DFT results

Calculations on ordered In0.5Ga0.5S in R3m (+0.5% [0001] uniaxial strain) with PET-OMat-S+D3(BJ) (machine-learned potential) (remark: without LO-TO splitting) yield a highest optical phonon frequency at Γ of 330 1/cm.
Calculations on InGaAl2P4 in P-4m2 with r²SCAN (remark: without LO-TO splitting) yield a highest optical phonon frequency at Γ of 462 1/cm.